[HSE06 on r2SCAN geometries] underdense amorphous InGaZnO4 of density 5.24 g/cm³, O atom (bonded to 2 In and 1 Ga; to 1 In, 1 Ga and 1 Zn without the defect; 3.01 Å from the defect) at an O vacancy holding two H (charge +2; as one H on metal and a hydroxyl; the missing O was bonded to 2 In and 2 Zn; nearest metals Zn at 1.9 Å, Zn at 2.0 Å, In at 2.3 Å, In at 2.7 Å and Ga at 3.5 Å) (remark: such values missed their lab check; a learned potential made the glass): ¹⁷O quadrupolar coupling constant C_Q = 4.24 MHz